{"compound": "Ba2OTe", "space_group": "P4/nmm, #129", "system": "+1.5% shear deformation between [001] and [100]", "method": "DFT (PBEsol)", "static k value": 17}
{"compound": "O3-LCO", "system": "+1.2% [1-100] uniaxial strain", "method": "r2SCAN meta-GGA", "computed minimum direct band gap [eV]": 1.931}